First-principles data

| Formula | Space group | Case | Theory | Remark | Result |
|---|---|---|---|---|---|
| Co2CuAl5 | Pm | - | SCAN | - | density of states within about 0.2 eV of the Fermi energy 0.315 states/eV per atom |
| Sr2IrCuN2 | Pmmm | - | EV93 | - | density of states within about 0.2 eV of the Fermi energy 0.290 states/eV per atom |
| Pt2Si | I4/mmm | +2.4% biaxial strain in the (100) plane, other dimensions held | BLYP | - | density of states within about 0.2 eV of the Fermi energy 0.264 states/eV per atom; ⟨v_F⟩ 10.41 10⁵ m/s; strain energy per atom 18.17 meV per atom; average of the two in-plane principal stresses (tension taken as positive) 6.825 GPa |
| Pb2GeSn | P3m1 | - | AM05 | - | density of states within about 0.2 eV of the Fermi energy 0.191 states/eV per atom |
| SrLaAu2Sb2 | P-3m1 | - | r²SCAN | - | density of states within about 0.2 eV of the Fermi energy 0.352 states/eV per atom; Drude ħω_p (rms average over x, y and z) 2.567 eV; Drude plasma frequency for light polarized in the basal plane 3.030 eV; bulk resistivity × MFP, directional mean 33.68 10⁻¹⁶ Ω m²; product of resistivity and electron mean free path in the ab plane 24.95 10⁻¹⁶ Ω m² |
| TiFeNiAl | F-43m | - | r2SCAN+rVV10 | - | density of states within about 0.2 eV of the Fermi energy 0.351 states/eV per atom; ⟨v_F⟩ 3.790 10⁵ m/s; spin polarisation near the Fermi level 90.55 %; maximum site-projected spin moment 1.171 μ_B |
| RbAuS | P-6m2 | - | r²SCAN | - | density of states within about 0.2 eV of the Fermi energy 0.059 states/eV per atom |
| Nb3Te2 | I4/mmm | -1% biaxial strain in the (001) plane | r2SCAN+D3(BJ) | - | density of states within about 0.2 eV of the Fermi energy 0.441 states/eV per atom; strain energy per atom 3.662 meV per atom; average of the two in-plane principal stresses (tension taken as positive) -2.748 GPa |
| ScSbS2 | C2/c | - | PBEsol | - | density of states within about 0.2 eV of the Fermi energy 0.163 states/eV per atom |
| Sc2RuNi | P4/mmm | - | AM05 | - | density of states within about 0.2 eV of the Fermi energy 0.416 states/eV per atom |
| Hf2Nb5 | R-3m | - | PBEsol | - | density of states within about 0.2 eV of the Fermi energy 1.528 states/eV per atom; G_H 33.99 GPa; Hill Young's modulus E_H 95.00 GPa; elastic tensor component C11 199.2 GPa; elastic tensor component C12 141.7 GPa; elastic tensor component C13 128.3 GPa |
| W3V | P4/mmm | - | LAK | doubtful | density of states within about 0.2 eV of the Fermi energy 0.343 states/eV per atom |
| RhPt | P4/nmm | - | LDA | - | density of states within about 0.2 eV of the Fermi energy 1.598 states/eV per atom; ⟨v_F⟩ 3.548 10⁵ m/s |
| Sc3HfAl2C2 | P3m1 | on the lattice of Sc3HfSn2C2 | r²SCAN | - | density of states within about 0.2 eV of the Fermi energy 0.502 states/eV per atom |
| BaSrZn4In2Ga2 | Amm2 | on the lattice of BaSrMg4In2Ga2 | PBEsol | - | density of states within about 0.2 eV of the Fermi energy 0.381 states/eV per atom |
| TiGe | P6_3/mmc | - | LDA | - | density of states within about 0.2 eV of the Fermi energy 0.269 states/eV per atom; ⟨v_F⟩ 3.576 10⁵ m/s |